r2SCAN meta-GGA gives CsRb2As [Fm-3m] a bulk modulus B of 15 GPa.
r2SCAN+rVV10 predicts that Pt2Sn [I4/mmm] has a bulk modulus B of 178 GPa.
r2SCAN meta-GGA predicts that Fe3Rh4Sn [Im-3m] has a bulk modulus B of 207 GPa.
r2SCAN meta-GGA predicts that Sc2Ir5BeB2 [P4/mbm] has a bulk modulus B of 250 GPa.
r2SCAN+U+rVV10 predicts that MoCu2O4 [R-3, #148] has a bulk modulus B of 34 GPa.
r2SCAN meta-GGA gives SnBi2O6 [P-1, #2] a bulk modulus B of 106 GPa.
r2SCAN+rVV10 gives Ca4P2Te [I-42d, #122] a bulk modulus B of 48 GPa.
r2SCAN meta-GGA predicts that Co3Si5 [I4/m, #87] has a bulk modulus B of 211 GPa.